Simulation summary

Crystal	Symmetry	System	Theory	Remark	Result
antiperovskite Li3SeH	-	(111) biaxial strain, ε = +0.5%	SG4	-	strain-induced change in total energy 0.068 meV per atom; ⟨σ∥⟩ (tension positive) 0.532 GPa
ordered W0.6Mo0.4	Fmmm	under uniaxial strain of -0.75% in the [001] direction	LDA	doubtful	strain-induced change in total energy 0.972 meV per atom
Nb2RuIrO8	Imm2	+0.5% biaxial strain in the (001) plane	MACE-MPA-0 (machine-learned potential)	-	strain-induced change in total energy 0.491 meV per atom; ⟨σ∥⟩ (tension positive) 1.358 GPa
MgZn4Se4Te	Imm2	(001) biaxial strain, ε = -3.6%	r2SCAN	-	strain-induced change in total energy 15.86 meV per atom; ⟨σ∥⟩ (tension positive) -2.988 GPa
InAlPAs	P3m1	under uniaxial strain of +3% in the [1-100] direction	GFN1-xTB (tight binding)	-	strain-induced change in total energy 3.957 meV per atom; σ_uniaxial (tensile > 0) 1.832 GPa
γ-SeO2	-	shear strain of +1.8% between the [001] and [100] directions	MACE-MPA-0+D3(BJ) (machine-learned potential)	-	strain-induced change in total energy 0.114 meV per atom; shear stress σs 0.143 GPa
beta-cristobalite SiO2	I-42d	+2.25% shear strain between [100] and [001]	CHGNet 0.3.0 (machine-learned potential)	-	strain-induced change in total energy 0.472 meV per atom; shear stress σs 0.336 GPa
C40 VSi2	-	(11-20) biaxial strain, ε∥ = +1%, ε⊥ = 0	CHGNet 0.3.0 (machine-learned potential)	-	strain-induced change in total energy 2.530 meV per atom; ⟨σ∥⟩ (tension positive) 3.327 GPa
CsNaBi2Ti4O12	Amm2	(001) biaxial strain, ε = -1.5%	MACE-MPA-0 (machine-learned potential)	-	strain-induced change in total energy 3.758 meV per atom; ⟨σ∥⟩ (tension positive) -2.769 GPa
perovskite-type Mn4C	-	under uniaxial strain of +3.6% in the [001] direction	SevenNet-l3i5 (machine-learned potential)	-	strain-induced change in total energy 11.72 meV per atom; σ_uniaxial (tensile > 0) 7.797 GPa
AuNiSn	P-62m	(11-20) biaxial strain, ε = -0.8%	PET-OMAD-S (machine-learned potential)	-	strain-induced change in total energy 0.548 meV per atom; ⟨σ∥⟩ (tension positive) -0.721 GPa
ordered Cs0.5Rb0.5H	P4/mmm	(110) biaxial strain, ε∥ = +2.4%, ε⊥ = 0	PBEsol+D3(BJ)	-	strain-induced change in total energy 3.498 meV per atom; ⟨σ∥⟩ (tension positive) 0.955 GPa
Cd4GeSiO8	P2/m	(010) biaxial strain, ε∥ = +2.4%, ε⊥ = 0	rev-vdW-DF2	-	strain-induced change in total energy 15.29 meV per atom; ⟨σ∥⟩ (tension positive) 8.205 GPa
Ga4AlInN6	Cmmm	-0.8% uniaxial strain along [001]	GFN1-xTB (tight binding)	-	strain-induced change in total energy 0.477 meV per atom; σ_uniaxial (tensile > 0) -1.751 GPa
LaAg5Se4	C2/m	(100) biaxial strain, ε = -1.6%	r2SCAN	-	strain-induced change in total energy 2.217 meV per atom; ⟨σ∥⟩ (tension positive) -0.868 GPa
triclinic CuWO4	-	(001) biaxial strain, ε = -1.2%	PET-OMat-S (machine-learned potential)	-	strain-induced change in total energy 2.109 meV per atom; ⟨σ∥⟩ (tension positive) -2.457 GPa
Pb6SSe4Te	P3m1	(0001) biaxial strain, ε = -2.4%	r2SCAN	-	strain-induced change in total energy 8.320 meV per atom; ⟨σ∥⟩ (tension positive) -1.876 GPa
Ni3Pt4Cu	P4/mmm	under uniaxial strain of +3% in the [001] direction, other dimensions fixed	PBEsol	-	strain-induced change in total energy 10.08 meV per atom; σ_uniaxial (tensile > 0) 8.179 GPa
Ta8NiC4S8	R-3m	(0001) biaxial strain, ε = -0.5%	PET-OMat-S (machine-learned potential)	-	strain-induced change in total energy 0.743 meV per atom; ⟨σ∥⟩ (tension positive) -1.577 GPa
InN	P42/mnm	(001) biaxial strain, ε∥ = -1.5%, ε⊥ = 0	r2SCAN	-	strain-induced change in total energy 6.682 meV per atom; ⟨σ∥⟩ (tension positive) -4.157 GPa
ordered W0.25Mo0.75	P2/m	under uniaxial strain of -0.75% in the [001] direction	EAM (force field)	-	strain-induced change in total energy 0.983 meV per atom; σ_uniaxial (tensile > 0) -2.665 GPa
MgHg2S3	Cc	under uniaxial strain of +2.4% in the [010] direction, other dimensions fixed	r2SCAN	-	strain-induced change in total energy 3.745 meV per atom; σ_uniaxial (tensile > 0) 2.064 GPa
Sn2SeTe	-	sheet, +2% biaxial strain in its plane	SevenNet-0 (machine-learned potential)	-	strain-induced change in total energy 4.614 meV per atom; average in-plane stress (tensile positive) 0.692 N/m
CdPb4S4Se	R3m	under uniaxial strain of +2.25% in the [11-20] direction, other dimensions fixed	SevenNet-0 (machine-learned potential)	-	strain-induced change in total energy 2.645 meV per atom; σ_uniaxial (tensile > 0) 1.309 GPa
RbKC2O2	Cmcm	under uniaxial strain of +1.5% in the [010] direction	r2SCAN	-	strain-induced change in total energy 0.831 meV per atom; σ_uniaxial (tensile > 0) 1.216 GPa
LaZn2GeC	Cmcm	-0.8% biaxial strain in the (001) plane	PET-MAD-S 1.6 (machine-learned potential)	-	strain-induced change in total energy 0.956 meV per atom; ⟨σ∥⟩ (tension positive) -1.101 GPa
Mn3CoFe6Ni6	I4mm	under uniaxial strain of +1.5% in the [001] direction	MACE-MPA-0 (machine-learned potential)	-	strain-induced change in total energy 1.122 meV per atom; σ_uniaxial (tensile > 0) 2.105 GPa
In2Si2O7	Fd-3m	+3.6% shear strain between [001] and [110]	PBEsol	-	strain-induced change in total energy 3.227 meV per atom; shear stress σs 2.995 GPa
B2 TiRu	Pm-3m	shear strain of +2.25% between the [110] and [001] directions	PET-OMAD-S (machine-learned potential)	-	strain-induced change in total energy 1.888 meV per atom; shear stress σs 1.890 GPa
BaCa5O6	C2/m	(001) biaxial strain, ε∥ = +3%, ε⊥ = 0	SevenNet-l3i5 (machine-learned potential)	-	strain-induced change in total energy 18.30 meV per atom; ⟨σ∥⟩ (tension positive) 5.925 GPa
Ce2AgAuSi2	P3m1	under uniaxial strain of -3% in the [1-100] direction	PET-OMat-S (machine-learned potential)	doubtful	strain-induced change in total energy 7.097 meV per atom; σ_uniaxial (tensile > 0) -3.456 GPa
stannite Cu2HgSiTe4	I-42m	-1% uniaxial strain along [100]	r2SCAN	-	strain-induced change in total energy 0.382 meV per atom; σ_uniaxial (tensile > 0) -0.411 GPa